First-principles data

Q: What does hybrid DFT (HSE06) give for CsRbCu₂F₆ (I422) (at 6 GPa)?
A: The average volume per atom is 14.0 Å3/atom.

Q: What does MACE-MPA-0 (machine-learned potential) give for Ca₄Bi₄O₈IBr₃ (Cm) (-1.5% biaxial strain in the (010) plane)?
A: The average volume per atom is 20.8 Å3/atom.